Relaxed structures from a DFT study of interstitial Pt in Al7BN8 (Cm)

They can include metastable forms and reference structures, such as a clean host or a free molecule. Learned potentials proposed many of the starting structures, and made any amorphous part.

A periodic cell (Al42B6N48Pt, charge +3, net moment 1 μB), relaxed in DD-RSH-CAM with forces of up to 0.23 eV/Å left:
97
Lattice="9.7657 0 0.0055 4.8829 -9.1373 0.0027 -0.0177 0 -10.5579" pbc="T T T"
Al 9.707 -6.072 -10.523
Al 9.707 -0.02 -10.523
Al 2.61 -4.541 -9.839
Al 2.611 -1.551 -9.839
N 5.388 -4.542 -9.706
Al 7.234 -4.55 -9.729
N 5.387 -1.549 -9.706
Al 7.233 -1.543 -9.729
N 5.446 -7.661 -9.605
Al 7.327 -7.639 -9.626
N 10.329 -7.567 -9.602
Al 12.21 -7.591 -9.623
N 10.404 -4.537 -9.591
N 10.404 -1.554 -9.59
Pt 9.111 -3.046 -8.48
N 2.999 -4.523 -8.012
N 3 -1.57 -8.011
Al 4.887 -4.574 -7.92
Al 4.888 -1.517 -7.92
Al 9.807 -7.671 -7.838
Al 4.924 -7.557 -7.841
Al 10.913 -4.721 -7.772
N 7.649 -4.31 -7.834
N 7.647 -1.783 -7.834
Al 1.147 -1.37 -7.777
N 7.904 -7.64 -7.717
N 12.787 -7.59 -7.714
N 5.506 -6.037 -7.012
Al 7.358 -5.958 -6.966
Al 2.793 -3.046 -6.951
N 5.499 -3.045 -6.99
B 7.076 -3.046 -6.987
N 5.506 -0.053 -7.012
Al 7.358 -0.135 -6.966
N 5.806 -8.938 -6.898
N 10.689 -6.289 -6.896
N 10.65 -3.046 -6.887
B 7.28 -8.618 -6.713
B 12.162 -6.613 -6.711
N 7.868 -9.029 -5.383
N 12.751 -6.201 -5.382
N 7.787 -3.046 -5.423
Al 9.771 -9.127 -5.268
Al 4.888 -6.102 -5.271
N 7.987 -6.063 -5.255
Al 9.718 -3.046 -5.287
N 7.987 -0.029 -5.255
Al 4.962 -9.116 -5.206
Al 9.844 -6.112 -5.204
N 3.145 -3.046 -5.198
Al 4.998 -3.046 -5.192
Al 2.465 -4.56 -4.379
N 5.478 -4.612 -4.359
Al 7.347 -4.587 -4.358
N 10.356 -4.554 -4.386
Al 2.464 -1.533 -4.379
N 5.478 -1.479 -4.359
Al 7.348 -1.506 -4.357
N 10.356 -1.537 -4.386
Al 12.235 -7.718 -4.289
N 5.48 -7.586 -4.322
N 10.363 -7.642 -4.32
Al 7.352 -7.511 -4.292
Al 4.938 -7.638 -2.55
Al 4.943 -4.579 -2.595
Al 9.816 -4.601 -2.612
N 3.025 -4.472 -2.565
N 3.024 -1.621 -2.565
Al 4.943 -1.512 -2.595
Al 9.817 -1.49 -2.612
N 12.786 -7.773 -2.485
Al 9.822 -7.591 -2.548
N 7.905 -7.458 -2.487
N 7.906 -4.706 -2.523
N 7.907 -1.387 -2.523
B 2.475 -3.047 -1.84
N 5.543 -3.045 -1.782
Al 7.368 -3.047 -1.769
N 10.603 -3.045 -1.849
Al 7.354 -9.118 -1.718
N 10.58 -9.125 -1.729
B 12.2 -9.134 -1.722
N 5.698 -6.102 -1.732
B 7.317 -6.098 -1.725
N 10.401 -6.071 -1.677
Al 12.237 -6.112 -1.716
N 0.635 -0.02 -1.682
N 2.987 -3.046 -0.317
Al 9.971 -3.046 -0.161
N 7.835 -6.086 -0.09
Al 4.876 -3.046 -0.101
N 7.835 -0.007 -0.089
N 7.997 -9.094 0.005
Al 9.871 -9.098 0
Al 4.988 -6.131 -0.003
N 12.88 -6.135 0.008
N 8.008 -3.046 -0.027

A periodic cell (Al42B6N48Pt, charge +1, net moment 1 μB), relaxed in DD-RSH-CAM with forces of up to 0.11 eV/Å left:
97
Lattice="9.7657 0 0.0055 4.8829 -9.1373 0.0027 -0.0177 0 -10.5579" pbc="T T T"
N 3.161 -0.001 -10.553
Al 9.9 -9.113 -10.532
Al 5.017 -6.116 -10.535
N 12.927 -6.09 -10.547
Al 4.918 -3.046 -10.544
N 8.045 -3.046 -10.516
Al 7.38 -4.699 -9.807
Al 7.381 -1.394 -9.805
Al 2.56 -4.584 -9.693
N 10.479 -4.6 -9.714
Al 2.56 -1.506 -9.692
N 10.479 -1.491 -9.714
Al 7.396 -7.677 -9.636
N 5.51 -7.647 -9.617
N 10.393 -7.581 -9.615
Al 12.278 -7.551 -9.633
N 5.513 -4.556 -9.613
N 5.513 -1.535 -9.613
N 8.164 -5.085 -8.159
N 8.165 -1.01 -8.156
Al 9.995 -4.738 -7.955
Pt 8.034 -3.047 -7.968
Al 9.996 -1.354 -7.955
N 7.944 -7.867 -7.775
Al 4.963 -7.584 -7.846
Al 9.845 -7.645 -7.844
N 12.826 -7.363 -7.771
N 3.028 -4.651 -7.804
Al 4.942 -4.602 -7.836
Al 4.942 -1.489 -7.835
N 3.028 -1.438 -7.802
N 5.774 -9.088 -6.98
B 7.371 -9.131 -6.98
Al 12.282 -8.985 -6.991
Al 7.399 -6.245 -6.995
N 5.566 -6.078 -6.974
N 10.657 -6.141 -6.976
B 12.252 -6.101 -6.974
Al 2.455 -3.046 -6.993
N 10.279 -3.047 -7.048
N 5.566 -0.013 -6.974
N 5.607 -3.044 -6.806
B 6.995 -3.046 -6.345
N 12.761 -6.075 -5.386
N 2.995 -0.019 -5.391
Al 5.001 -9.131 -5.258
Al 9.763 -9.136 -5.259
Al 4.88 -6.093 -5.262
N 8 -6.088 -5.258
Al 9.884 -6.099 -5.255
Al 9.722 -3.046 -5.256
N 8.001 -0.004 -5.257
N 3.018 -3.046 -5.241
Al 4.847 -3.045 -5.08
N 7.758 -3.046 -5.126
N 5.502 -7.592 -4.363
Al 7.38 -7.606 -4.376
N 10.384 -7.636 -4.359
Al 12.262 -7.624 -4.372
N 10.341 -4.545 -4.365
N 10.341 -1.547 -4.365
Al 2.453 -4.553 -4.35
N 5.455 -4.606 -4.306
Al 2.453 -1.539 -4.35
N 5.455 -1.486 -4.305
Al 7.326 -4.69 -4.243
Al 7.326 -1.402 -4.243
N 12.812 -7.724 -2.551
Al 4.964 -7.625 -2.589
Al 9.847 -7.605 -2.585
N 7.93 -7.505 -2.555
Al 9.85 -4.589 -2.57
Al 9.85 -1.503 -2.57
N 7.934 -4.724 -2.478
Al 4.947 -4.571 -2.527
N 3.037 -4.432 -2.52
N 3.036 -1.659 -2.52
Al 4.946 -1.52 -2.527
N 7.935 -1.367 -2.477
N 10.61 -3.046 -1.756
N 5.567 -9.127 -1.734
Al 7.399 -9.136 -1.707
N 10.603 -9.12 -1.726
B 12.251 -9.073 -1.725
B 7.368 -6.156 -1.728
N 5.72 -6.108 -1.729
N 10.449 -6.101 -1.731
Al 12.282 -6.092 -1.704
B 2.478 -3.046 -1.738
N 5.574 -3.045 -1.703
Al 7.409 -3.046 -1.706
N 12.776 -9.046 -0.227
N 7.893 -6.184 -0.231
N 3.052 -3.046 -0.154
Al 4.916 -9.126 -0.02
Al 9.799 -6.103 -0.017
Al 9.972 -3.046 0.004

A periodic cell (Al42B6N48Pt), relaxed in DD-RSH-CAM:
97
Lattice="9.7657 0 0.0055 4.8829 -9.1373 0.0027 -0.0177 0 -10.5579" pbc="T T T"
N 8.031 -9.132 -10.545
Al 9.887 -9.108 -10.53
Al 5.005 -6.121 -10.534
N 12.915 -6.096 -10.542
Al 4.908 -3.046 -10.547
Al 9.955 -3.046 -10.549
Al 7.362 -4.679 -9.813
Al 7.363 -1.414 -9.811
Al 2.561 -4.587 -9.67
N 10.481 -4.592 -9.698
Al 2.56 -1.504 -9.67
N 10.48 -1.5 -9.698
Al 7.391 -7.665 -9.633
N 5.505 -7.648 -9.618
N 10.389 -7.58 -9.615
Al 12.274 -7.563 -9.63
N 5.492 -4.563 -9.63
N 5.491 -1.529 -9.628
N 8.155 -5.095 -8.179
N 8.154 -1.002 -8.175
Pt 7.929 -3.049 -8.067
Al 9.967 -4.654 -7.923
Al 9.966 -1.439 -7.923
N 7.94 -7.87 -7.774
Al 4.962 -7.603 -7.845
Al 9.845 -7.626 -7.842
N 12.822 -7.36 -7.77
N 3.058 -4.656 -7.797
Al 4.963 -4.591 -7.83
Al 4.962 -1.499 -7.828
N 3.055 -1.429 -7.793
N 5.769 -9.115 -6.991
Al 12.284 -8.989 -7.001
Al 7.402 -6.242 -7.005
N 5.569 -6.089 -6.976
N 10.653 -6.114 -6.987
B 12.253 -6.083 -6.984
Al 2.506 -3.046 -6.958
N 10.425 -3.047 -6.993
B 2.49 -0.013 -6.996
N 5.568 -0.001 -6.975
N 5.558 -3.043 -6.773
B 7 -3.045 -6.409
N 12.762 -6.072 -5.381
N 2.997 -0.022 -5.384
Al 4.883 -6.093 -5.265
N 8.006 -6.092 -5.264
Al 9.891 -6.091 -5.262
Al 9.745 -3.046 -5.278
Al 0.126 -0.001 -5.269
Al 4.882 0.001 -5.263
N 8.006 0 -5.264
N 3.046 -3.046 -5.197
N 7.763 -3.046 -5.156
Al 4.866 -3.045 -5.063
N 5.502 -7.597 -4.363
Al 7.381 -7.606 -4.381
N 10.385 -7.631 -4.36
Al 12.263 -7.624 -4.377
N 10.343 -4.547 -4.353
N 10.343 -1.545 -4.353
Al 7.337 -4.677 -4.267
Al 2.455 -4.551 -4.34
N 5.465 -4.615 -4.298
Al 2.455 -1.541 -4.34
N 5.466 -1.476 -4.296
Al 7.337 -1.414 -4.266
N 12.81 -7.721 -2.554
Al 4.961 -7.629 -2.588
Al 9.844 -7.6 -2.584
N 7.927 -7.508 -2.557
Al 9.847 -4.588 -2.566
Al 9.847 -1.504 -2.566
N 7.931 -4.728 -2.494
Al 4.95 -4.576 -2.527
N 3.039 -4.438 -2.509
N 3.038 -1.654 -2.508
Al 4.949 -1.516 -2.526
N 7.932 -1.362 -2.492
N 10.615 -3.045 -1.753
N 5.559 -9.129 -1.722
Al 7.392 -9.136 -1.701
N 10.598 -9.115 -1.724
B 12.248 -9.078 -1.729
B 7.365 -6.151 -1.732
N 5.715 -6.113 -1.729
N 10.442 -6.099 -1.719
Al 12.275 -6.093 -1.698
B 2.477 -3.045 -1.726
N 5.572 -3.045 -1.707
Al 7.41 -3.046 -1.725
N 12.768 -9.055 -0.233
N 7.885 -6.175 -0.238
N 3.047 -3.045 -0.147
Al 9.792 -6.088 0.004
N 8.078 -3.046 -0.009
Al 0.026 -0.004 -0.001

A periodic cell (Al42B6N48Pt, charge -1, net moment 1 μB), relaxed in DD-RSH-CAM:
97
Lattice="9.7657 0 0.0055 4.8829 -9.1373 0.0027 -0.0177 0 -10.5579" pbc="T T T"
Al 9.945 -3.052 -10.551
N 8.031 -9.132 -10.543
Al 9.889 -9.112 -10.532
Al 5.005 -6.124 -10.525
Al 9.772 -6.093 -10.55
N 12.911 -6.11 -10.531
Al 4.912 -3.054 -10.547
Al -0.007 -0.019 -10.548
Al 7.374 -4.651 -9.791
Al 7.365 -1.432 -9.83
Al 2.556 -4.598 -9.66
N 10.472 -4.597 -9.692
Al 2.57 -1.511 -9.671
N 10.498 -1.513 -9.709
N 5.494 -7.658 -9.614
Al 7.381 -7.667 -9.628
N 10.388 -7.585 -9.618
Al 12.277 -7.59 -9.612
N 5.497 -4.566 -9.628
N 5.488 -1.532 -9.635
N 8.206 -0.921 -8.252
N 8.129 -5.039 -8.138
Pt 7.947 -2.974 -8.053
Al 9.945 -4.633 -7.913
Al 9.978 -1.449 -7.933
N 7.936 -7.858 -7.779
Al 4.934 -7.625 -7.838
Al 9.844 -7.62 -7.843
N 3.055 -4.669 -7.798
Al 4.974 -4.59 -7.817
Al 4.966 -1.513 -7.818
N 3.05 -1.426 -7.799
N 12.798 -7.377 -7.749
N 5.776 -9.122 -6.989
N 10.429 -9.127 -6.98
Al 12.27 -9.071 -6.979
Al 7.392 -6.229 -7.001
N 5.557 -6.11 -6.978
N 10.641 -6.105 -6.989
B 12.246 -6.093 -6.99
Al 2.519 -3.051 -6.955
N 10.441 -3.048 -6.977
B 2.487 -0.011 -6.999
N 5.524 -3.053 -6.811
B 6.99 -2.726 -6.362
N 12.76 -6.07 -5.376
N 2.998 -0.025 -5.382
Al 4.881 -6.099 -5.266
N 8.011 -6.111 -5.265
Al 9.892 -6.095 -5.263
Al 9.739 -3.051 -5.264
Al 0.142 -0.001 -5.263
Al 4.883 -0.008 -5.268
N 12.92 -9.109 -5.247
N 3.052 -3.053 -5.191
Al 4.878 -3.057 -5.096
N 7.81 -3.078 -5.107
N 5.514 -7.596 -4.354
Al 7.388 -7.61 -4.376
N 10.387 -7.638 -4.36
Al 12.268 -7.621 -4.378
Al 7.344 -4.679 -4.291
Al 2.46 -4.555 -4.337
N 5.466 -4.622 -4.303
N 10.354 -4.558 -4.345
Al 2.466 -1.548 -4.338
N 5.455 -1.485 -4.3
N 10.362 -1.545 -4.347
Al 7.341 -1.43 -4.33
N 12.81 -7.714 -2.555
Al 4.961 -7.632 -2.584
Al 9.845 -7.606 -2.585
Al 9.842 -4.596 -2.567
Al 9.837 -1.505 -2.571
N 7.929 -7.516 -2.549
N 7.925 -4.752 -2.5
Al 4.953 -4.581 -2.534
N 3.041 -4.445 -2.502
N 3.039 -1.659 -2.5
Al 4.952 -1.522 -2.534
N 7.92 -1.353 -2.519
N 10.613 -3.052 -1.755
Al 7.407 -3.048 -1.761
N 5.554 -9.134 -1.715
N 10.591 -9.12 -1.731
B 12.249 -9.09 -1.745
N 5.713 -6.116 -1.722
B 7.366 -6.143 -1.726
N 10.441 -6.105 -1.715
Al 12.276 -6.1 -1.689
B 2.477 -3.053 -1.724
N 5.569 -3.052 -1.712
Al 2.505 -0.005 -1.699
N 12.758 -9.066 -0.257
N 7.882 -6.168 -0.219
N 3.05 -3.058 -0.147
N 8.075 -3.051 -0.057

A periodic cell (Al42B6N48Pt, charge -2), relaxed in DD-RSH-CAM with forces of up to 0.15 eV/Å left:
97
Lattice="9.7657 0 0.0055 4.8829 -9.1373 0.0027 -0.0177 0 -10.5579" pbc="T T T"
N 12.966 -6.088 -10.538
Al 4.918 -3.073 -10.537
N 8.046 -3.097 -10.508
Al 9.929 -3.066 -10.518
Al 5.061 -0.006 -10.536
Al 9.695 -6.109 -10.436
Al 7.416 -7.492 -9.877
N 5.514 -7.641 -9.689
N 10.579 -7.633 -9.722
Al 12.411 -7.614 -9.667
Al 7.488 -4.66 -9.572
Al 2.535 -4.62 -9.632
N 5.562 -4.569 -9.632
N 10.46 -4.571 -9.647
N 5.499 -1.561 -9.623
Al 7.39 -1.594 -9.629
Al 2.518 -1.485 -9.613
N 10.4 -1.512 -9.613
N 8.547 -6.172 -8.684
Al 10.114 -7.473 -7.964
Al 9.728 -4.684 -7.918
Al 5.01 -4.562 -7.857
Al 5.114 -7.665 -7.842
N 12.905 -7.514 -7.784
N 3.116 -4.772 -7.785
N 3.02 -1.654 -7.756
Al 9.79 -1.657 -7.841
N 7.898 -1.58 -7.79
Al 4.936 -1.494 -7.836
Pt 7.876 -8.016 -7.667
N 7.838 -4.114 -7.69
Al 7.437 -5.805 -7.054
N 10.452 -9.104 -6.995
Al 12.305 -9.113 -6.957
N 5.594 -6.073 -6.999
N 10.757 -6.067 -6.97
B 12.321 -6.093 -6.981
Al 2.468 -3.226 -6.952
N 10.4 -3.167 -6.99
N 5.672 -2.986 -6.978
B 7.312 -2.926 -6.982
N 0.718 -0.211 -6.92
B 2.325 -0.456 -6.792
N 12.817 -6.129 -5.352
Al 4.93 -6.117 -5.287
N 8.051 -6.074 -5.3
Al 9.934 -6.117 -5.276
Al 9.757 -3.098 -5.273
N 7.865 -2.997 -5.344
N 2.974 -0.192 -5.257
Al 4.882 -0.032 -5.28
N 3.121 -3.127 -5.221
Al 4.995 -3.057 -5.247
Al 0.088 -0.081 -5.2
N 7.995 -0.019 -5.206
Al 7.399 -7.634 -4.454
N 10.387 -7.662 -4.354
N 5.519 -7.639 -4.39
N 5.518 -4.604 -4.371
Al 7.397 -4.583 -4.398
Al 12.269 -7.663 -4.341
Al 2.512 -4.603 -4.331
N 10.405 -4.589 -4.335
Al 2.482 -1.681 -4.274
N 10.371 -1.621 -4.307
N 5.496 -1.522 -4.332
Al 7.37 -1.504 -4.318
Al 4.984 -7.652 -2.604
Al 9.852 -7.613 -2.569
N 7.939 -7.536 -2.628
N 7.942 -4.68 -2.602
Al 4.967 -4.572 -2.597
Al 9.862 -4.621 -2.557
Al 4.983 -1.565 -2.555
N 12.829 -7.77 -2.503
N 3.058 -4.473 -2.497
N 3.066 -1.726 -2.472
Al 9.85 -1.555 -2.543
N 7.938 -1.419 -2.484
N 5.703 -6.106 -1.817
B 7.356 -6.073 -1.847
N 10.437 -6.119 -1.673
Al 12.273 -6.121 -1.666
B 2.498 -3.069 -1.68
N 5.578 -3.08 -1.706
Al 7.418 -3.096 -1.675
N 10.622 -3.073 -1.713
N 0.702 -0.026 -1.737
Al 2.543 -0.024 -1.747
N 5.744 -0.03 -1.739
B 7.38 -0.041 -1.706
N 7.838 -6.065 -0.441
N 3.037 -3.055 -0.106
N 7.941 -0.058 -0.138
N 8.073 -9.13 -0.018
Al 5.082 -6.079 -0.019
Al 0.061 -0.031 -0.01

A periodic cell (Al42B6N48Pt, charge -3, net moment 1 μB), relaxed in DD-RSH-CAM with forces of up to 0.13 eV/Å left:
97
Lattice="9.7657 0 0.0055 4.8829 -9.1373 0.0027 -0.0177 0 -10.5579" pbc="T T T"
Al 9.706 -6.107 -10.459
Al 4.915 -3.071 -10.535
N 8.04 -3.101 -10.497
Al 9.923 -3.059 -10.516
Al 5.053 -0.012 -10.535
Al 7.421 -7.479 -9.873
N 5.52 -7.635 -9.692
N 10.567 -7.633 -9.731
Al 12.402 -7.615 -9.705
Al 2.532 -4.619 -9.669
N 10.454 -4.571 -9.656
Al 7.487 -4.666 -9.572
N 5.563 -4.573 -9.636
N 5.496 -1.562 -9.61
Al 7.387 -1.599 -9.612
Al 2.516 -1.477 -9.592
N 10.397 -1.508 -9.601
N 8.523 -6.171 -8.69
Al 10.108 -7.482 -7.971
Al 5.101 -7.661 -7.851
Al 9.726 -4.685 -7.924
Al 5.004 -4.565 -7.864
N 12.902 -7.529 -7.835
N 3.112 -4.763 -7.834
Al 9.79 -1.655 -7.83
N 7.897 -1.581 -7.772
Al 4.934 -1.496 -7.824
Pt 7.872 -8.019 -7.663
N 7.84 -4.112 -7.685
N 3.018 -1.657 -7.732
Al 7.435 -5.801 -7.052
N 10.456 -9.106 -6.993
N 5.595 -6.074 -7.003
N 10.744 -6.066 -6.998
B 12.327 -6.091 -7.018
N 10.402 -3.169 -6.989
N 5.669 -2.991 -6.973
B 7.318 -2.924 -6.97
Al 12.309 -9.097 -6.948
Al 2.472 -3.247 -6.94
N 0.719 -0.206 -6.915
B 2.335 -0.46 -6.777
N 12.816 -6.131 -5.509
Al 4.912 -6.117 -5.286
N 8.054 -6.074 -5.301
Al 9.946 -6.117 -5.282
Al 9.767 -3.103 -5.267
N 7.869 -2.99 -5.342
Al 4.893 -0.029 -5.272
N 12.871 -9.124 -5.186
N 3.114 -3.164 -5.201
Al 4.985 -3.062 -5.24
N 2.979 -0.204 -5.248
Al 0.08 -0.076 -5.195
Al 7.402 -7.637 -4.451
N 10.393 -7.659 -4.358
N 5.521 -7.64 -4.389
N 5.52 -4.604 -4.37
Al 7.399 -4.581 -4.396
Al 12.299 -7.577 -4.298
Al 2.544 -4.693 -4.283
N 10.413 -4.592 -4.337
Al 2.485 -1.701 -4.264
N 10.372 -1.619 -4.304
N 5.497 -1.526 -4.33
Al 7.374 -1.488 -4.312
Al 4.953 -7.645 -2.604
Al 9.869 -7.614 -2.572
N 7.946 -7.528 -2.627
N 7.948 -4.685 -2.603
Al 4.939 -4.578 -2.596
Al 9.878 -4.617 -2.56
Al 4.979 -1.568 -2.55
N 3.067 -1.685 -2.464
Al 9.846 -1.551 -2.539
N 7.94 -1.456 -2.48
N 12.818 -7.901 -2.438
N 3.047 -4.338 -2.425
B 7.365 -6.076 -1.855
N 5.708 -6.106 -1.815
Al 12.304 -6.118 -1.78
N 10.45 -6.118 -1.681
N 5.579 -3.085 -1.702
Al 7.418 -3.11 -1.672
N 10.609 -3.056 -1.703
B 2.512 -3.04 -1.667
B 7.393 -0.067 -1.695
N 0.702 -0.019 -1.733
Al 2.542 -0.006 -1.742
N 5.732 -0.047 -1.73
N 7.848 -6.064 -0.448
N 3.037 -3.024 -0.078
N 7.939 -0.085 -0.114
N 8.067 -9.123 -0.005
Al 5.07 -6.08 -0.03
N 12.974 -6.089 -0.032
Al 0.059 -0.03 -0.007

A periodic cell (Al42B6N48Pt, charge -4), relaxed in DD-RSH-CAM with forces of up to 0.15 eV/Å left:
97
Lattice="9.7657 0 0.0055 4.8829 -9.1373 0.0027 -0.0177 0 -10.5579" pbc="T T T"
Al 9.721 -6.105 -10.487
Al 4.911 -3.074 -10.536
N 8.03 -3.106 -10.488
Al 9.911 -3.051 -10.514
Al 5.041 -0.02 -10.534
Al 7.428 -7.469 -9.867
N 5.526 -7.63 -9.692
N 10.557 -7.634 -9.741
Al 12.395 -7.616 -9.741
Al 2.531 -4.618 -9.704
N 10.448 -4.571 -9.666
Al 7.488 -4.673 -9.57
N 5.566 -4.577 -9.637
N 5.491 -1.566 -9.601
Al 7.383 -1.605 -9.595
Al 2.512 -1.469 -9.575
N 10.393 -1.504 -9.592
N 8.499 -6.17 -8.688
Al 10.099 -7.489 -7.98
Al 5.09 -7.655 -7.855
N 12.898 -7.541 -7.877
N 3.108 -4.755 -7.876
Al 9.723 -4.688 -7.932
Al 4.999 -4.569 -7.867
Al 9.791 -1.653 -7.821
N 7.898 -1.58 -7.757
Al 4.933 -1.499 -7.814
Pt 7.862 -8.017 -7.655
N 7.841 -4.11 -7.679
N 3.017 -1.661 -7.714
B 12.325 -6.091 -7.061
N 10.46 -9.106 -6.992
N 5.591 -6.074 -6.996
N 10.731 -6.066 -7.026
Al 7.429 -5.797 -7.043
N 10.404 -3.172 -6.989
N 5.669 -2.994 -6.969
B 7.324 -2.921 -6.959
Al 12.315 -9.083 -6.939
Al 2.476 -3.265 -6.93
N 0.722 -0.203 -6.911
B 2.346 -0.464 -6.766
N 12.803 -6.131 -5.61
Al 4.88 -6.117 -5.266
N 8.063 -6.072 -5.301
Al 9.966 -6.117 -5.287
Al 9.778 -3.108 -5.26
N 7.876 -2.983 -5.339
Al 4.905 -0.025 -5.265
N 12.874 -9.101 -5.174
N 3.117 -3.188 -5.188
Al 4.985 -3.067 -5.234
N 2.986 -0.214 -5.242
Al 0.081 -0.072 -5.19
N 10.404 -7.657 -4.36
N 5.535 -7.644 -4.392
Al 7.409 -7.637 -4.446
N 5.536 -4.599 -4.373
Al 7.407 -4.58 -4.389
Al 12.338 -7.501 -4.255
N 10.425 -4.594 -4.341
Al 2.489 -1.718 -4.255
N 10.374 -1.619 -4.302
N 5.5 -1.527 -4.327
Al 7.379 -1.474 -4.306
Al 2.583 -4.768 -4.242
Al 4.904 -7.617 -2.615
Al 9.892 -7.619 -2.574
N 7.96 -7.521 -2.625
N 7.964 -4.69 -2.601
Al 4.892 -4.607 -2.607
Al 9.902 -4.611 -2.563
N 3.062 -1.649 -2.457
Al 4.971 -1.58 -2.546
N 7.935 -1.491 -2.474
Al 9.838 -1.539 -2.535
N 12.791 -7.993 -2.395
N 3.02 -4.245 -2.38
B 7.377 -6.078 -1.857
Al 12.344 -6.117 -1.886
N 5.729 -6.107 -1.81
Al 7.416 -9.12 -1.738
N 10.47 -6.117 -1.693
N 5.571 -3.103 -1.703
Al 7.411 -3.132 -1.671
B 2.511 -3.001 -1.652
N 10.594 -3.032 -1.692
N 5.716 -0.07 -1.719
B 7.389 -0.105 -1.681
N 0.693 -0.001 -1.734
N 7.865 -6.064 -0.451
N 12.974 -6.09 -0.073
N 3.034 -2.997 -0.056
N 7.936 -0.111 -0.094
N 8.056 -9.116 0.004
Al 5.067 -6.08 -0.04
Al 0.056 -0.026 -0.007

A periodic cell (Al42B6N48Pt, charge +2, net moment 2 μB), relaxed in DD-RSH-CAM with forces of up to 0.20 eV/Å left:
97
Lattice="9.7657 0 0.0055 4.8829 -9.1373 0.0027 -0.0177 0 -10.5579" pbc="T T T"
Al 9.885 -9.109 -10.545
Al 5.015 -6.119 -10.528
N 8.034 -3.041 -10.539
Al 7.326 -1.418 -9.888
Al 7.384 -4.656 -9.772
Al 2.599 -1.587 -9.848
Al 2.562 -4.609 -9.705
N 10.478 -4.596 -9.704
N 5.479 -1.546 -9.653
N 10.481 -1.495 -9.691
N 5.501 -7.656 -9.607
Al 7.375 -7.678 -9.633
N 10.366 -7.587 -9.606
Al 12.26 -7.57 -9.638
N 5.51 -4.553 -9.615
N 7.982 -0.999 -8.185
N 8.171 -4.949 -8.1
N 2.978 -1.782 -8.018
Al 4.936 -7.571 -7.853
Al 10.03 -4.746 -7.941
Pt 8.215 -2.896 -7.946
Al 4.867 -1.54 -7.888
Al 0.968 -1.449 -7.888
Al 9.833 -7.65 -7.834
N 12.811 -7.402 -7.769
N 3.038 -4.784 -7.801
Al 4.951 -4.62 -7.848
N 7.916 -7.802 -7.71
Al 12.222 -8.958 -6.958
N 10.649 -6.167 -6.97
N 5.566 -6.082 -6.969
Al 7.399 -6.129 -6.967
B 12.267 -6.13 -6.987
Al 2.544 -3.23 -6.97
N 10.378 -3.082 -7.002
N 5.501 -0.054 -6.998
N 5.789 -9.016 -6.919
N 5.617 -3.058 -6.836
B 7.262 -8.727 -6.724
B 6.996 -3.023 -6.407
N 7.853 -9.072 -5.372
N 12.756 -6.084 -5.388
Al 9.756 -9.122 -5.261
N 12.854 -9.134 -5.253
Al 4.872 -6.089 -5.254
Al 4.953 -9.123 -5.217
N 7.998 -6.065 -5.236
Al 9.881 -6.092 -5.244
N 3.048 -3.045 -5.234
N 7.748 -3.039 -5.176
Al 9.727 -3.043 -5.249
Al 4.877 -3.046 -5.09
N 10.374 -7.632 -4.359
Al 12.25 -7.616 -4.357
N 10.342 -4.54 -4.36
Al 2.441 -1.537 -4.359
N 10.336 -1.539 -4.368
N 5.486 -7.586 -4.343
Al 7.358 -7.539 -4.306
Al 2.454 -4.559 -4.348
N 5.46 -4.605 -4.309
N 5.437 -1.473 -4.319
Al 7.308 -1.406 -4.255
Al 7.324 -4.662 -4.245
Al 4.949 -7.624 -2.568
Al 9.845 -7.601 -2.58
Al 9.844 -4.594 -2.567
Al 9.847 -1.505 -2.567
N 12.802 -7.731 -2.548
N 7.928 -7.489 -2.52
N 7.93 -4.723 -2.475
Al 4.941 -4.576 -2.537
N 3.029 -4.453 -2.541
N 3.028 -1.647 -2.541
Al 4.936 -1.518 -2.538
N 7.931 -1.375 -2.495
B 2.477 -3.088 -1.767
N 10.602 -3.051 -1.761
N 5.554 -9.13 -1.719
Al 7.384 -9.129 -1.716
N 10.598 -9.119 -1.731
B 12.245 -9.073 -1.738
N 5.716 -6.105 -1.718
B 7.357 -6.138 -1.711
N 10.44 -6.102 -1.72
Al 12.271 -6.101 -1.704
Al 7.401 -3.052 -1.728
N 5.571 -3.047 -1.728
N 12.767 -9.051 -0.238
N 7.88 -6.165 -0.193
N 3.051 -3.109 -0.247
N 8.049 -9.133 0.005
Al 9.787 -6.099 -0.01
N 12.94 -6.114 0.007
Al 4.931 -3.069 -0.019
Al 9.96 -3.048 0.001
Al 0.024 -0.001 -0.005
